{"compound": "CuSbSe", "space_group": "P213, #198", "system": "Sn(Sb) defect, site fraction 1/8", "method": "LDA", "mean density of states in a window of roughly ±0.4 eV centred on E_F [states/eV per atom]": 0.400}
{"compound": "Ta2Ru(001) surface", "space_group": "I4/mmm, #139", "system": "thickness t = 14.5 Å", "method": "PBEsol", "mean density of states in a window of roughly ±0.2 eV centred on E_F [states/eV per atom]": 1.164}
{"compound": "Ta2Rh2In", "system": "thin film exposing the (001) face, ca. 8 Å thick, in the ordered crystal's own setting", "method": "PBEsol", "unit-cell parameter a [Å]": 3.144, "mean distance to the closest neighbouring atom [Å]": 2.658, "vertical height h between the lowest and highest atoms [Å]": 6.444}
{"compound": "SrPd4Bi2", "system": "thin film exposing the (001) face, slab thickness of about 11 Å, indexed in the ordered cell, Bi atoms nearest the surface replaced with As", "method": "LDA", "WF [eV]": 3.90}
{"compound": "KInBr3", "space_group": "P-3, #147", "system": "Ga(In) defect (site 2 of 2), site fraction 1/8", "method": "r2SCAN", "substitution energy [eV]": 0.22}
{"compound": "La4Au6CuAgAl8", "space_group": "I-42m, #121", "method": "PBEsol", "mean density of states in a window of roughly ±0.4 eV centred on E_F [states/eV per atom]": 0.544, "highest Gamma-point phonon wavenumber of the calculated cell [cm⁻¹]": 309.3, "energy relative to the composition-weighted average of La2Au3AgAl4 and La2Au3CuAl4 in their P-4m2 forms [meV atom⁻¹]": -2.640}
{"compound": "In3Se2S2(110) surface", "space_group": "C2/m, #12", "system": "thickness t = 11.1 Å", "method": "r2SCAN", "mean density of states in a window of roughly ±0.2 eV centred on E_F [states/eV per atom]": 0.247}
{"compound": "SnGe4C(100) surface", "space_group": "I-4m2, #119", "system": "slab thickness 7.6 Å, H-passivated", "method": "PET-OMAD-S (machine-learned potential)", "surface formation energy with respect to the bulk and H2 molecules [J/m²]": -0.153}
{"compound": "HfSn2Se6", "space_group": "P-31m", "system": "sheet, 2 layers", "method": "HSE06+D3", "theoretical VBM–CBM gap [eV]": 1.14}
{"compound": "ordered Cd0.4Hg0.6S0.4Te0.6(11-20) surface", "space_group": "R3m, #160", "system": "thickness t = 6.6 Å", "method": "r2SCAN", "electron affinity [eV]": 4.15}
{"compound": "PbSn2ZnS4", "space_group": "Cm, #8", "system": "neutral Vac(Sn) defect (3-fold site), 32-atom supercell, elemental reference states", "method": "HSE06", "energy of formation [eV]": 1.56}
{"compound": "W2MoCrN4", "space_group": "P-6m2, #187", "method": "WC", "theoretical VBM–CBM gap [eV]": 0.00}
{"compound": "CaTaAs2", "space_group": "R-3m, #166", "system": "Sr(Ca) defect, site fraction 1/7", "method": "PBEsol", "mean density of states in a window of roughly ±0.4 eV centred on E_F [states/eV per atom]": 0.433}
{"compound": "Sc3Pd2(100) surface", "space_group": "P4/mbm, #127", "system": "thickness t = 7.3 Å", "method": "MS1", "WF [eV]": 3.55}
{"compound": "Nb3WV2C6", "space_group": "Pm, #6", "system": "Mo(Nb) defect (site 3 of 3), site fraction 1/6", "method": "HSE06", "remark": "doubtful: the cell isn't fully relaxed", "substitution energy [eV]": 1.56}
{"compound": "Hf2Au3Cu(110) surface", "space_group": "P4mm, #99", "system": "thickness t = 9.8 Å", "method": "HSE06", "WF [eV]": 4.49}
{"compound": "Y4Cu2ZnGa", "space_group": "R-3m, #166", "system": "Ge(Ga) defect, site fraction 1/4", "method": "PBEsol", "substitution energy [eV]": -0.51}
{"compound": "BaMo2F8", "space_group": "Immm, #71", "method": "r2SCAN", "remark": "not the ground state; doubtful", "CBM effective mass [m₀]": 0.82}
{"compound": "AgCu5", "space_group": "P4/mmm, #123", "system": "neutral Cu(Ag) defect, Ag-rich environment, 54 atoms per supercell", "method": "MACE-MPA-0 (machine-learned potential)", "energy of formation [eV]": -0.20}
{"compound": "TiCu2(100) surface", "space_group": "Cmcm, #63", "system": "thickness t = 15.7 Å", "method": "HSE06", "remark": "doubtful: it includes the strain energy of another functional's geometry", "surface energy [J/m²]": 2.28}
{"compound": "Na2MnTeO6", "space_group": "R3, #146", "system": "Fe(Mn) defect, site fraction 1/4", "method": "r²SCAN+rVV10", "total magnetization of the cell [Bohr magnetons]": 13, "maximum site-projected spin moment [Bohr magnetons]": 3.406}
{"compound": "Sc6SiS5(010) surface", "space_group": "C2/m, #12", "system": "thickness t = 16.5 Å", "method": "EV93", "mean density of states in a window of roughly ±0.2 eV centred on E_F [states/eV per atom]": 0.516}
{"compound": "Sr2CaAg2", "space_group": "P4/mbm, #127", "system": "neutral Vac(Ca) defect, 30-site supercell", "method": "r2SCAN", "mean density of states in a window of roughly ±0.4 eV centred on E_F [states/eV per atom]": 0.644}
{"compound": "TiV2NiSi2(11-20) surface", "space_group": "R-3m, #166", "system": "thickness t = 5.5 Å", "method": "r2SCAN", "remark": "doubtful", "total magnetic moment per atom [μB per atom]": 0.54}
{"compound": "Sn2GeSeTe2", "space_group": "P3m1, #156", "system": "Bi(Se) defect (next to 6 Sn), site fraction 1/6", "method": "HSE06", "theoretical width of the largest electronic gap close to E_F [eV]": 0.314, "theoretical energy gap between occupied and unoccupied states [eV]": 0.000}
{"compound": "Sc4CSn2", "space_group": "I4/mmm, #139", "method": "HSE06", "theoretical VBM–CBM gap [eV]": 0.00}
{"compound": "Y3Ru2Al9", "space_group": "Immm, #71", "system": "neutral Vac(Al) defect (8-fold site), 28-atom supercell, elemental reference states", "method": "MS1", "remark": "doubtful: it includes the strain energy of another functional's geometry", "energy of formation [eV]": 2.24}
{"compound": "Ag4Al7", "space_group": "C2/m", "system": "(100) surface, 9.1 Å film", "method": "vdW-DF3-opt1", "mean density of states in a window of roughly ±0.2 eV centred on E_F [states/eV per atom]": 0.312}
{"compound": "Nb3Si5C8", "space_group": "P3m1, #156", "method": "LDA", "mean density of states in a window of roughly ±0.4 eV centred on E_F [states/eV per atom]": 0.351}
{"compound": "TiTaCu", "space_group": "P4/nmm, #129", "method": "r2SCAN", "E_form [eV per atom]": -0.07}
{"compound": "Sc2Bi", "space_group": "P4/nmm", "method": "r2SCAN", "cell volume per atom [Å³ per atom]": 24.5}
{"compound": "SiTeS", "space_group": "C2", "method": "r²SCAN+D3(BJ)", "polycrystalline shear modulus in the Voigt-Reuss-Hill approximation [GPa]": 6.45, "VRH Young's modulus [GPa]": 16.49, "ν_H": 0.280}